Simulation summary

With PET-OMAD-S (machine-learned potential), we obtain for CaTi2O4-type MgAl2O4 (uniaxially strained by +2.25% along [100], zero transverse strain) an E_strain of 6.054 meV per atom and a uniaxial normal stress (compression negative) of 9.790 GPa.
Calculations on B2NP (Pmc2_1) (biaxial ε∥ = -1.2%, (100) plane) with GAM yield an E_strain of 5.222 meV per atom and a mean in-plane stress σ∥ (positive = tensile) of -7.728 GPa.
With r2SCAN, we obtain for α-GeTe (R3m) (+2.25% shear strain between [0001] and [1-100]) an E_strain of 1.169 meV per atom and a τ of 0.615 GPa.
Calculations on CdCN2 (R-3m) (+1.5% axial strain in the [1-100] direction) with r2SCAN yield an E_strain of 0.655 meV per atom and a uniaxial normal stress (compression negative) of 1.207 GPa.
With PBEsol, we obtain for monoclinic Ga2O3 (biaxial ε∥ = -2.4%, (100) plane) an E_strain of 9.320 meV per atom and a mean in-plane stress σ∥ (positive = tensile) of -5.983 GPa.
With PBEsol, we obtain for CsRb2At3 (P-3m1) (biaxial ε∥ = +0.5%, (0001) plane) an E_strain of 0.067 meV per atom and a mean in-plane stress σ∥ (positive = tensile) of 0.047 GPa.
With PBEsol, we obtain for tetragonal SiS2 (-1.5% axial strain in the [001] direction) an E_strain of 0.298 meV per atom and a uniaxial normal stress (compression negative) of -0.309 GPa.
Calculations on TiO2 (Pna21) (+1% uniaxial strain along [010]) with Buckingham (force field) yield an E_strain of 0.119 meV per atom and a uniaxial normal stress (compression negative) of 0.154 GPa.